DFT results

Q: What does r2SCAN+rVV10 give for the etch step (*Si)2(*SiH)SiF + HF(g) + H2O(g) → (*Si)2SiF2 + *SiH2 + H2O(g) (HF breaking the Si-Si dimer bond, with H2O as the proton's relay; biaxially strained by +2%) on (100) silicon with a 2×1 dimer reconstruction and every dimer atom singly H-terminated (1.23 nm² supercell) (remark: the saddle covers only part of the step)?
A: The change Δp in the outward component of the cell's electric dipole moment from the starting surface to the activated complex is 0.46 e Å, the Hirshfeld atomic charge q(F) of the reacting atom at the TS is -0.16 e and the Hirshfeld atomic charge q(O) of the reacting atom at the TS is -0.07 e.